Simulation summary

We ran r2SCAN+D3(BJ)-ATM on a neutral Cu vacancy in PdCuGaO4 [Imma] (28-atom cell) and found that its M_tot per cell is 1 μ_B and its maximum local spin moment is 0.377 μ_B.

When the neutral K self-interstitial (K_i) in K4CdBr6 [#167] (44-atom supercell) is calculated with r2SCAN+D3(BJ)-ATM, the M_tot per cell is 1 μ_B and the maximum local spin moment is 0.436 μ_B.

We ran r2SCAN+rVV10 on an In-for-Mg substitution (In_Mg) in Mg2MnO3 [#12] (site fraction 1/8) (remark: doubtful) and found that its M_tot per cell is 0.026 μ_B and its maximum local spin moment is 4.236 μ_B.

When a neutral Al-on-Ni antisite defect (Al_Ni) in inverse spinel NiAl2O4 [#74] (28-atom supercell) is calculated with DFT-r2SCAN, the M_tot per cell is 5 μ_B and the maximum local spin moment is 1.527 μ_B.

When an Al-for-Ni substitution (Al_Ni) in BaTiNiP2 [#119] (site fraction 1/5) is calculated with GAM (remark: doubtful), the M_tot per cell is 0.476 μ_B and the maximum local spin moment is 0.053 μ_B.

When Sb substituting for S (site 4 of 4) in Cd4HgS4Se [P1] (1 in 16) is calculated with DFT-r2SCAN (remark: doubtful: the moment doesn't fit the electron count, so bands are partly filled on this k-mesh), the M_tot per cell is 0.667 μ_B and the maximum local spin moment is 0.160 μ_B.

When In2Ta2CO7 [#1] (pair arrangement: intermediate) is calculated with optPBE-vdW, the M_tot per cell is 2 μ_B and the maximum local spin moment is 0.633 μ_B.

When F substituting for O (site 2 of 2) in BaNi2V2O8 [R-3] (1 in 32) is calculated with DFT-PBEsol (remark: doubtful), the M_tot per cell is 0.166 μ_B and the maximum local spin moment is 1.334 μ_B.

We ran DFT-r2SCAN on a P-for-S substitution (P_S) in LiTlSSe [#5] (site fraction 1/10) and found that its M_tot per cell is 1 μ_B and its maximum local spin moment is 0.546 μ_B.

We ran DSH on a Ru-for-Fe substitution (Ru_Fe) in LiFeAl2O6 [#12] (site fraction 1/5) (remark: not the ground state) and found that its M_tot per cell is 15 μ_B and its maximum local spin moment is 3.714 μ_B.

We ran DFT (LDA) on C substituting for O (site 2 of 4) in CaAl2O4 [P21/m] (1 in 32) and found that its M_tot per cell is 2 μ_B and its maximum local spin moment is 0.710 μ_B.

When Fe substituting for Mn in CaMnC2O6 [R-3] (1 in 4) is calculated with DFT-r2SCAN, the M_tot per cell is 19 μ_B and the maximum local spin moment is 4.568 μ_B.

When a Rh-for-Cu substitution (Rh_Cu) (site 1 of 2) in kesterite Cu2ZnGeS4 [#82] (site fraction 1/10) is calculated with TASK, the M_tot per cell is 2 μ_B and the maximum local spin moment is 1.323 μ_B.

When a Fe-for-vanadium substitution (Fe_V) in Zn3V2O8 [#64] (site fraction 1/4) is calculated with optB86b-vdW, the M_tot per cell is 3 μ_B and the maximum local spin moment is 2.034 μ_B.

We ran vdW-DF-C09 on a neutral Ti vacancy (V_Ti) in TiMnO4 [#14] (36-atom supercell) and found that its M_tot per cell is 3.947 μ_B and its maximum local spin moment is 2.429 μ_B.

When a S-for-F substitution (S_F) in K4H3F [#221] (site fraction 1/4) is calculated with DFT-HSE06, the M_tot per cell is 1 μ_B.

We ran LAK on a N-for-O substitution (N_O) in AcOH [#216] (site fraction 1/8) and found that its M_tot per cell is 1 μ_B and its maximum local spin moment is 0.560 μ_B.

We ran DFT-r2SCAN on Se substituting for Br in AcOBr [P4/nmm] (25% Se) and found that its M_tot per cell is 1 μ_B and its maximum local spin moment is 0.653 μ_B.

We ran WC on Fe substituting for Si in alpha-cristobalite SiO2 [P41212] (25% Fe) and found that its M_tot per cell is 4 μ_B and its maximum local spin moment is 2.783 μ_B.

When a neutral Ag vacancy (Vac_Ag) in V2AgO6 [#2] (36-atom supercell) is calculated with DFT-r2SCAN, the M_tot per cell is 1 μ_B and the maximum local spin moment is 0.231 μ_B.

When a Br-for-O substitution (Br_O) (2-fold site) in wolframite-type InVO4 (site fraction 1/16) is calculated with DFT-PBEsol, the M_tot per cell is 1 μ_B and the maximum local spin moment is 0.612 μ_B.

When a Cl-for-O substitution (Cl_O) in gamma-Ni2SiO4 (site fraction 1/16) is calculated with DFT-r2SCAN, the M_tot per cell is 15 μ_B and the maximum local spin moment is 1.659 μ_B.

We ran r2SCAN+rVV10 on Ru substituting for Ti in MnTiVSe4 [P1] (1 in 4) and found that its M_tot per cell is 0.000 μ_B and its maximum local spin moment is 4.393 μ_B.

We ran DFT-r2SCAN on a Mn-for-Bi substitution (Mn_Bi) in Bi2O2Te [#139] (site fraction 1/10) and found that its M_tot per cell is 4 μ_B and its maximum local spin moment is 3.364 μ_B.